Within SevenNet-0 (machine-learned potential), a (10-10) slab of Sr2LaAg6 in P6/mmm, no. 191 (21.3 Å film) is found to have a surface energy of 0.55 J/m².